Computed values

Compound & Space group & System & Method & Result \\
\hline
monoclinic Al$_{7}$BN$_{8}$ & Cm, monoclinic & C incorporated on the N sublattice (C$_{N}$), chemically ordered alloy, host site 2a with 1 B/3 Al coordination, d$_{avg}$ = 1.83 Å & HSE & nearest-neighbor C-B distance (charge state 0) 1.63 angstrom; C displacement from the ideal lattice site, charge state 0 0.08 angstrom; nearest-neighbor C-B distance (charge state -1) 1.53 angstrom; C displacement from the ideal lattice site, charge state -1 0.06 angstrom \\
zinc-blende boron nitride & - & C incorporated on the N sublattice (C$_{N}$) & r²SCAN & nearest-neighbor C-B distance (charge state 0) 1.56 angstrom; C displacement from the ideal lattice site, charge state 0 0.08 angstrom \\